DFT results

| Crystal | Space group | System | Theory | Remark | Result |
|---|---|---|---|---|---|
| bare W(110) surface | - | reaction PhCOOH → C7H5O2* + H* (by C-H scission; PhCOOH = benzoic acid), 1.13 nm² of surface per supercell | RPBE//r²SCAN+rVV10 | not checked against measurements | ΔE, separated reactants → adsorbed products -1.51 eV |
| aqueous conversion of [Co(OH)2(H2O)4] (octahedral, quartet) to [Co(OH)2(H2O)3] (trigonal bipyramidal, quartet) | - | reaction balanced with liquid water | LC-ωPBE-D3(BJ)/SMD//B3LYP-D4 with no outer waters | not checked against measurements | Gibbs energy change under standard-state conditions at 25 °C -20.2 kJ/mol |
| amorphous In-Ga-Zn oxide (In:Ga:Zn = 4:1:1) | - | In atom (neighbours O at 2.04, 2.07, 2.10, 2.23 and 2.30 Å; nearest metal Ga at 3.26 Å; 2.69 Å from the defect) at interstitial H (charge 0; as H on metal; nearest metals In at 2.2 Å, In at 2.6 Å, Ga at 2.6 Å, In at 2.7 Å and In at 3.0 Å) | r2SCAN | a learned potential made the glass; the structure isn't a minimum in HSE06; this form is never the stable one in HSE06 | s-like net spin within the atom's PAW radius -0.002 electrons; p spin population ρp inside the atom's PAW sphere -0.003 electrons; nd↑ − nd↓ in the atom's PAW sphere -0.001 electrons |
| pair of neutral Na and As atoms in vacuum | - | lowest-energy electronic solution found, head-on encounter, energy as ECM | scalar-relativistic LDA | not checked against measurements | minimum approach distance at an energy of 1 eV 1.920 Å; minimum approach distance at an energy of 3 eV 1.751 Å; minimum approach distance at an energy of 10 eV 1.440 Å; minimum approach distance at an energy of 30 eV 1.147 Å; minimum approach distance at an energy of 100 eV 0.881 Å; minimum approach distance at an energy of 300 eV 0.668 Å |
| gas-phase reaction Si(OCH3)3(CH2CH2CH3) + cyclo[OSiH2OSiH2OSiH2OSiH2] → Si(OCH3)2(CH2CH2CH3)(OSiH2OSiH2OSiH2OSiH2OCH3) | - | second reactant: a molecular model of a siloxane ring of four Si; surface modeled: silica | ωB97X-D3(BJ) | - | molar reaction entropy ΔrS at T = 298 K and p = 1 bar -188.4 J/(mol K); reaction zero-point energy change ΔE_ZPE 4.4 kJ/mol |
| gas-phase reaction ZnH(iBu) → ZnH2 + Me2C=CH2 | - | - | ωB97M-V//PBE0-D3(BJ) | not checked against measurements | ΔH^‡(298 K), single step 168.4 kJ/mol; single-step barrier height in Gibbs free energy at 298 K and 1 bar 171 kJ/mol; single-step barrier height in Gibbs free energy at 500 K and 1 bar 171 kJ/mol; single-step barrier height in Gibbs free energy at 700 K and 1 bar 172 kJ/mol |
| gas-phase reaction Y(NHMe)3 → YH(NHMe)2 + HN=CH2 | - | - | PBE0-D3(BJ) | not checked against measurements | enthalpy of reaction at 298 K 214.8 kJ/mol; ΔS of reaction at T = 298 K and p = 1 bar 153 J/(mol K) |
| intermediate in the aqueous cleavage of the Ti-N bond of Ti(OOH)(OH)2-NHTi(OH)3 (a cluster model of titanium nitride in peroxide) by H2O2 (keeping its O-O bond) | - | 3 further explicit waters, etchant at 1 mol/L, a path on which the metal first binds the new group; at this point: with the bond whole and a new group other than water on the metal | B3LYP-D4/C-PCM | - | Ti-N bond distance (bond to the leaving group) 2.114 Å |
| a free-standing (001) film of 6 cation layers cut from tetragonal (P42/nmc) Hf0.5Zr0.5O2 | - | indexed on a 3.6 × 3.6 × 5.2 Å cell, Hf and Zr in alternate planes, with 1 × (O replaced by 2 F) on each face per 26 Å² cell | HSE06 on r²SCAN+rVV10 geometries | not checked against measurements; the film left that phase as it relaxed, and what it became depends on the search | area-normalized excess energy ΔE/2A (average of both faces, relative to the crystal and free HF and H2O at 0 K) -0.442 J/m²; energy with respect to the bulk monoclinic (P21/c) phase and isolated HF and H2O molecules at 0 K 6.3 meV per cation; reaction energy ΔEr of the pristine film with HF, releasing H2O, per O replaced by 2 F (negative if favourable) -2.785 eV; magnitude of the vacuum potential step across the slab 0.00 eV |
| gaseous SrI2⁺ | - | doublet, rearranged, cation of: strontium diiodide | ωB97X-D3(BJ) | - | harmonic normal-mode frequency no. 1 of 3 counted from the lowest 114 1/cm; harmonic normal-mode frequency no. 2 of 3 counted from the lowest 151 1/cm; harmonic normal-mode frequency no. 3 of 3 counted from the lowest 212 1/cm |
| SiBr3 adsorbed on the TiSi2 (131) facet terminated by silicon and titanium (C54 structure, a axis shortest, c axis longest) | - | - | r²SCAN+rVV10//rev-vdW-DF2 | the same calculation in rev-vdW-DF2 missed its lab check; some starts fell apart, so it may be short-lived | reaction energy to form it from the gases HBr, SiH4 and H2 -4.74 eV |
| Sc2C | P-3m1, no. 164 | - | RPBE//rev-vdW-DF2 | only collinear orders in a small cell were searched | total magnetic moment per formula unit 0.26 Bohr magnetons; largest atom-resolved magnetic moment 0.13 Bohr magnetons |